formula & case & method & remark & dispersion (1 s.d.) of oxygen K-edge X-ray absorption centroids across 28 sites [eV] & O K-edge XAS centroid (528–548 eV, 1 eV broadening, calibrated to the measured ZnO peak, averaged over the 4 O sites bonded to 2 In) [eV] & E_centroid (O K-edge XAS, 528–548 eV, 1 eV broadening, calibrated to expt. ZnO peak, avg. of the 3 sites bonded to 2 In + 1 Ga) [eV] & E_centroid (O K-edge XAS, 528–548 eV, 1 eV broadening, calibrated to expt. ZnO peak, avg. of the 6 sites bonded to 2 In + 1 Zn) [eV] & E_centroid (O K-edge XAS, 528–548 eV, 1 eV broadening, calibrated to expt. ZnO peak, avg. of the 4 sites bonded to 1 In + 1 Zn) [eV] & E_centroid (O K-edge XAS, 528–548 eV, 1 eV broadening, calibrated to expt. ZnO peak, avg. of the 4 sites bonded to 1 In + 2 Zn) [eV] \\
\hline
a-InGaZnO (In:Ga:Zn = 2:1:2) & hydroxyl's O at interstitial H (charge +1) & LAK with a full core hole on r²SCAN geometries & such values missed their lab check; a learned potential made the glass; some sites aren't minima in HSE06; some sites include a lasting rearrangement of the glass & 0.30 & 539.18 & 539.79 & 539.35 & 539.42 & 539.18 \\